First-principles data

Q: What does transition-state theory on rev-vdW-DF2//r2SCAN+rVV10 give for bis(cyclopentadienyl)cobalt adsorbed on bare cobalt(0001) (A = 0.84 nm², P = 10 Pa) (remark: this method missed its lab check on desorption; crowded by its periodic images; the adsorbed molecule has a nearly broken bond)?
A: The log10 of the equilibrium fractional coverage by the intact molecule at 250 °C, ignoring reactions is -0.3.